La3Co3Sb (P63/m, hexagonal), Pb_Sb defect, 1 out of 4 by r2SCAN+rVV10 (remark: doubtful: the cells may differ in a second way, such as a distortion that only some of them made, so their differences needn't come from the stated change) -> density of states within about 0.4 eV of the Fermi level 0.854 states/eV per atom, spin polarisation near the Fermi level -36.86 %, net spin moment of the cell 11.14 μB, largest spin moment on one atom 1.675 μB
kappa-Co3AlC by hybrid DFT (HSE06) -> density of states within about 0.4 eV of the Fermi level 0.317 states/eV per atom
Y2Sc3 (I4/mmm, tetragonal), W_Sc defect (next to 8 Sc and 4 Y), 1 out of 15 by mBEEF -> density of states within about 0.4 eV of the Fermi level 1.558 states/eV per atom
Ba4MgZn3Ge4 (Imm2) by r2SCAN+D3(BJ)-ATM -> density of states within about 0.4 eV of the Fermi level 0.251 states/eV per atom